DFT results

When the C_O-Be_Ga complex in β-Ga2O3 (C2/m) (charge +3, on the Ga site with 6 O at 1.94 to 2.07 Å and the O site with 4 Ga at 1.87 to 2.07 Å, atom: C with 2 O at 1.30 Å and 1 Ga at 2.07 Å, part of the defect) is calculated with r2SCAN ΔSCF (remark: such values missed their lab check), the C 1s initial-state CLS vs. C_i (q = +4) is -2.55 eV.
When a C atom (in C4F3; bonded to F and C, and to O of the surface; C-F 1.33 Å, C-C 1.46 Å, C-surface O 1.21 Å) of reacted hexafluorobutadiene (split into 3 × F (on La) and C4F3 (on La and O)) on bare hexagonal La2O3(0001) (coverage 0.83 per nm²) is calculated with r2SCAN ΔSCF on r2SCAN+rVV10 geometries (remark: not checked against measurements; other products may be lower), the initial-state C 1s CLS vs. C with 2 F and one C as nearest neighbors in C4F6 vapor is -0.25 eV.
We ran r2SCAN ΔSCF on r2SCAN+rVV10 geometries on a C atom (bonded to 2 H and 2 C) of intact adsorbed EtCOOH on unpassivated germanium (100) in the p(2×2) tilted-dimer structure (θ = 0.78 nm⁻²) (remark: not checked against measurements) and found that its initial-state part of the C 1s shift (relative to C bonded to 2 H and 2 C in gaseous EtCOOH) is 1.07 eV.
We ran PBEsol ΔSCF on HSE06 geometries on an added C atom (bonded to 3 C at 1.48 to 1.56 Å; 1.0 Å into the 4H-SiC from the interface) at interstitial C (charge -1; spin moment 1 μB; 0.9 Å into the 4H-SiC from the interface) in a stack of heterostructure of SiO2 on 4H-SiC with (1-100) substrate orientation (remark: atoms' shifts narrowly missed their lab check; one small model of the interface; includes a wider rearrangement of the stack; atoms move off their sites) and found that its C 1s initial-state shift with respect to the average binding energy in the interior of the 4H-SiC without the defect is 1.29 eV.
When a C atom (bonded to H, O and 2 C; C-O 1.42 Å, C-C 1.52 Å) of intact adsorbed Hf(OiPr)4 on clean (0001) surface of ruthenium (θ = 0.63 nm⁻²) is calculated with r2SCAN ΔSCF on r2SCAN+rVV10 geometries (remark: not checked against measurements), the initial-state part of the C 1s shift (relative to C bonded to H, O and 2 C in gaseous Hf(OiPr)4, after adding the adsorbate-free surface's work function) is 1.17 eV.
When C on Al's site next to La on Al's site in α-Al2O3 (R-3c) (charge -1, atom: C with 2 O at 1.36 to 1.38 Å and 1 La at 2.93 Å, part of the defect) is calculated with r2SCAN ΔSCF (remark: such values missed their lab check), the initial-state term of ΔEB(C 1s) (reference: C on the Al site, defect charge +1) is -5.05 eV.
We ran r2SCAN ΔSCF on r2SCAN+rVV10 geometries on a C atom (in C5H14AlO; bonded to 3 H and Al; one of 2 alike) of reacted AlMe2(OiPr) (turned into C5H14AlO (with H from the slab, on O)) on TiN(111), with a full layer of O in the places of the next N, and H on one O in three (coverage 1.08 per nm²) (remark: not checked against measurements; an idealized termination; other products may be lower) and found that its initial-state part of the C 1s shift (relative to C bonded to 3 H and Al in gaseous AlMe2(OiPr), after adding the adsorbate-free surface's work function) is -0.32 eV.
We ran r2SCAN ΔSCF on r2SCAN+rVV10 geometries on a C atom (in C8H24N4Ta; bonded to 3 H and N; one of 8 alike) of reacted Ta(NMe2)5 (split into C8H24N4Ta (on Rh) and C2H6N (on Rh)) on clean (111) surface of rhodium (θ = 1.01 nm⁻²) (remark: not checked against measurements; other products may be lower) and found that its initial-state part of the C 1s shift (relative to C bonded to 3 H and N in gaseous Ta(NMe2)5, after adding the adsorbate-free surface's work function) is 2.00 eV.
When the Nb_Zr-C_O complex in m-ZrO2 (charge +3, on the O site with 3 Zr at 2.05 to 2.16 Å, atom: C with 2 O at 1.49 to 1.50 Å, 1 Nb at 2.03 Å and 2 Zr at 2.41 to 2.81 Å, part of the defect) is calculated with r2SCAN ΔSCF (remark: such values missed their lab check), the C 1s initial-state CLS vs. C_i (q = +4) is -4.84 eV.
We ran r2SCAN ΔSCF on r2SCAN+rVV10 geometries on a C atom (in C6H18HfN3; bonded to 3 H and N; one of 6 alike) of the adsorbed product of the step Hf(NMe2)4 → Hf(NMe2)3* + NMe2* on clean (111) surface of aluminum (θ = 0.91 nm⁻²) (remark: not checked against measurements; the product may have lower forms) and found that its initial-state part of the C 1s shift (relative to C bonded to 3 H and N in gaseous Hf(NMe2)4, a mean over 8 such atoms, after adding the adsorbate-free surface's work function) is 0.87 eV.
We ran r2SCAN ΔSCF on r2SCAN+rVV10 geometries on a C atom (in a molecule with no bond to the surface; bonded to H, N and C; one of 2 alike) of intact adsorbed pyrrole on clean (111) surface of copper (θ = 1.14 nm⁻²) (remark: not checked against measurements) and found that its initial-state part of the C 1s shift (relative to C bonded to H, N and C in gaseous pyrrole, after adding the adsorbate-free surface's work function) is 2.08 eV.
When a C atom (bonded to H, 2 C and Ru; C-C 1.42 to 1.43 Å, C-Ru 2.22 Å; one of 3 alike) of intact adsorbed Ru(EtCp)2 on bare RuAl(110) (coverage 1.00 per nm²) is calculated with r2SCAN ΔSCF on r2SCAN+rVV10 geometries (remark: not checked against measurements; partly dissociated, with a bond stretched by over 18%; at best metastable, as a reacted form is lower), the initial-state part of the C 1s shift (relative to C bonded to H, 2 C and Ru in gaseous Ru(EtCp)2, a mean over 3 such atoms, after adding the adsorbate-free surface's work function) is 1.87 eV.
When a C atom (in C3H9Si; bonded to 3 H and Si; one of 3 alike) of the adsorbed product of the step O-H* + SiMe3(NMe2) → O-SiMe3* + HNMe2 on OH- and H-passivated Si(100)-2×1 (one of each per dimer, OH lining one side of the row and H the other) (θ = 0.85 nm⁻²) is calculated with r2SCAN ΔSCF on r2SCAN+rVV10 geometries (remark: not checked against measurements; the surface is metastable, as it has a lower form; the product may have lower forms), the initial-state shift ΔE_init(C 1s) relative to C bonded to 3 H and Si in a free Me3SiNMe2 molecule is 0.12 eV.